Formula & Space group & System & Method & Volume [Å³/atom] \\
\hline
AlB5N4P2 & Cm & - & DFT (PBEsol) & 11.2 \\
BaMoS4 & I41/a & -1% uniaxial strain along [001] & DFT (PBEsol) & 27.2 \\
AuCs2F4 & I4/mmm & -1.2% biaxial strain in the (001) plane & DFT (PBEsol) & 21.3 \\
Se3W & P4/ncc & - & PBE+D3(BJ) & 27.9 \\